Formula  Space group  Method  Remark  Highest zone-center phonon frequency [cm-1]
Fe2Pd3Au  P4/mmm  PBEsol  without LO-TO splitting  255